First-principles data

Mo2Cu3O10 in P21/c / DFT (r2SCAN) / avg. Bader charge (Cu) 1.36 e / avg. Bader charge (Mo) 2.73 e / avg. Bader charge (O) -0.95 e